DFT results

DFT (r2SCAN) predicts that ordered Hf0.5Ti0.5Si (Pmn2_1, No. 31) has an elastic constant (C11) of 276 GPa, an elastic constant (C12) of 118 GPa, an elastic constant (C13) of 82.6 GPa, an elastic constant (C22) of 244 GPa, an elastic constant (C23) of 82.8 GPa and an elastic constant (C33) of 327 GPa.
r2SCAN+rVV10 predicts that BaAu2GeTe2S2 (C2, No. 5) has an elastic constant (C44) of 1.9 GPa, an elastic constant (C55) of 12.9 GPa, an elastic constant (C66) of 5.5 GPa, an elastic constant (C15) of -16.2 GPa, an elastic constant (C25) of 1.9 GPa and an elastic constant (C35) of -4.7 GPa.
r2SCAN+U gives BaFeO4 (Pnma, No. 62) an elastic constant (C11) of 94.3 GPa, an elastic constant (C12) of 50.1 GPa, an elastic constant (C13) of 37.3 GPa, an elastic constant (C22) of 78.1 GPa, an elastic constant (C23) of 29.8 GPa and an elastic constant (C33) of 100 GPa.
DFT (r2SCAN) predicts that CsNbB2O6 (Pmn2_1, No. 31) has an elastic constant (C44) of 7.2 GPa, an elastic constant (C55) of 86.3 GPa and an elastic constant (C66) of 10.2 GPa.
r2SCAN+rVV10 predicts that Zr3IBr7 (P3m1, No. 156) has an elastic constant (C11) of 70.7 GPa, an elastic constant (C12) of 19.7 GPa, an elastic constant (C13) of 4.3 GPa, an elastic constant (C33) of 20.4 GPa, an elastic constant (C44) of 4.2 GPa and an elastic constant (C14) of 0.1 GPa.
r2SCAN+rVV10 predicts that C8H22CeCl3O3 (P-1, No. 2) has an elastic constant (C24) of 0.6 GPa, an elastic constant (C25) of 0.5 GPa, an elastic constant (C26) of -3.1 GPa, an elastic constant (C34) of -0.6 GPa, an elastic constant (C35) of -1.1 GPa and an elastic constant (C36) of 0.0 GPa.
DFT (r2SCAN) gives SrBi2O6 (P-31m, No. 162) an elastic constant (C11) of 181 GPa, an elastic constant (C12) of 95.0 GPa, an elastic constant (C13) of 48.5 GPa, an elastic constant (C33) of 83.0 GPa, an elastic constant (C44) of 36.6 GPa and an elastic constant (C15) of 11.6 GPa.
r2SCAN+rVV10 gives CaSb4O4(SO4)2(OH)2·2H2O (C2/c) an elastic constant (C44) of 29.7 GPa, an elastic constant (C55) of 13.2 GPa, an elastic constant (C66) of 13.7 GPa, an elastic constant (C15) of -3.9 GPa, an elastic constant (C25) of -2.9 GPa and an elastic constant (C35) of -6.5 GPa.
DFT (r2SCAN) gives α-B2O3 (P3_121, No. 152) an elastic constant (C11) of 173 GPa, an elastic constant (C12) of 45.8 GPa, an elastic constant (C13) of 11.0 GPa, an elastic constant (C33) of 59.0 GPa, an elastic constant (C44) of 47.7 GPa and an elastic constant (C14) of -13.8 GPa.
r2SCAN+rVV10 predicts that PtSnSe4 (C2/m, No. 12) has an elastic constant (C11) of 40.0 GPa, an elastic constant (C12) of 19.9 GPa, an elastic constant (C13) of 19.4 GPa, an elastic constant (C22) of 140 GPa, an elastic constant (C23) of 36.6 GPa and an elastic constant (C33) of 131 GPa.
DFT (r2SCAN) predicts that LiYCr2O8 (I-4m2, No. 119) has an elastic constant (C11) of 147 GPa, an elastic constant (C12) of 33.9 GPa, an elastic constant (C13) of 54.9 GPa, an elastic constant (C33) of 208 GPa, an elastic constant (C44) of 28.9 GPa and an elastic constant (C66) of 12.4 GPa.
r2SCAN+rVV10 gives C9H10O3 (P2_1, No. 4) an elastic constant (C46) of 4.2 GPa.
r2SCAN+rVV10 predicts that La4BiTe2Se (P2/m, No. 10) has an elastic constant (C44) of 52.2 GPa, an elastic constant (C55) of 51.9 GPa, an elastic constant (C66) of 34.5 GPa, an elastic constant (C15) of -24.2 GPa, an elastic constant (C25) of 24.9 GPa and an elastic constant (C35) of -0.1 GPa.
DFT (r2SCAN) predicts that CaZn11Al (C2/m, No. 12) has an elastic constant (C46) of -1.1 GPa.
DFT (r2SCAN) predicts that Nb3RhC (Cmcm, No. 63) has an elastic constant (C44) of 53.8 GPa, an elastic constant (C55) of 101 GPa and an elastic constant (C66) of 106 GPa.
DFT (r2SCAN) predicts that Ba2Mg12Si7 (P-3, No. 147) has an elastic constant (C15) of 3.7 GPa.